Simulation summary

Yb3P6O6N8 (space group P-3, no. 147) / r2SCAN / cv at 298 K 0.388 J g⁻¹ K⁻¹
BiAlO3 (space group R-3, no. 148) / r²SCAN+rVV10 / cv at 298 K 0.318 J g⁻¹ K⁻¹
CsAgBr2 (space group Cmcm, no. 63) / r²SCAN+rVV10 / cv at 298 K 0.246 J g⁻¹ K⁻¹
AgAlGeSe4 (space group I-4) / r²SCAN+rVV10 / cv at 298 K 0.310 J g⁻¹ K⁻¹
Tl2Hg2PdCl8 (space group C2/m, no. 12) / r²SCAN+rVV10 / cv at 298 K 0.257 J g⁻¹ K⁻¹
Mg2ZnO3 (space group Cc, no. 9) / r2SCAN / cv at 298 K 0.689 J g⁻¹ K⁻¹
CaCu2O3 (space group Pmmn) / r2SCAN / cv at 298 K 0.567 J g⁻¹ K⁻¹
Ca2AlVO5 (space group Cm, no. 8) / r²SCAN+U / cv at 298 K 0.711 J g⁻¹ K⁻¹
Cs6Cr2O7 (space group P2_1/c, no. 14) / r²SCAN+U / cv at 298 K 0.319 J g⁻¹ K⁻¹
SrNi2(PO4)2 (space group P-1, no. 2) / r²SCAN+U / cv at 298 K 0.558 J g⁻¹ K⁻¹
SrAsF5 (space group Pbcm, no. 57) / r2SCAN / cv at 298 K 0.591 J g⁻¹ K⁻¹
dysprosium oxysulfide (Dy2O2S) (space group P-3m1, no. 164) / r2SCAN / cv at 298 K 0.271 J g⁻¹ K⁻¹